According to HSE06-D3(BJ)//r²SCAN+rVV10 with a ωB97M-V cluster correction, the etch step (*Si)2(*SiH)Si(NH2) + HCl(g) → (*Si)2SiCl(NH2) + *SiH2 (HCl breaking the Si-Si dimer bond) on Si(100)-(2×1), with one NH2 and one H on each dimer, and every NH2 on the same side of the row (1.18 nm² cell) (remark: not checked against measurements) has a reaction energy ΔE_r (product relative to isolated reactants) of -1.22 eV.

At the RPBE//rev-vdW-DF2 level, H/WSi2(112) (tetragonal, Si termination, O precoverage 12.9 nm⁻²) (A = 1.24 nm²) (remark: the same calculation in rev-vdW-DF2 missed its lab check on clean surfaces; the surface itself rearranges; may include a further rebuilding of the surface) shows an E_f [reference species: H2(g)] of -0.31 eV and a weakening of adsorption relative to the clean surface (positive if weaker) of 0.21 eV.

According to HSE, an Ir_Ti center in tetragonal perovskite barium titanate (remark: the perfect host is probably unstable at 0 K) has a d_min(Ir–O), q = +3 of 1.85 angstrom, an off-center displacement of Ir (charge state +3) of 0.18 angstrom, a d_min(Ir–O), q = +2 of 1.87 angstrom, an off-center displacement of Ir (charge state +2) of 0.17 angstrom, a d_min(Ir–O), q = +1 of 1.89 angstrom and an off-center displacement of Ir (charge state +1) of 0.17 angstrom.

At the CCSD(T)//ωB97X-D3(BJ) level, the gas-phase dissociative ionization e⁻ + InCl(OtBu) → In(OtBu) + Cl⁺ + 2 e⁻ (remark: not checked against measurements) shows an E_th (thermochemical, 0 K) of 14.86 eV.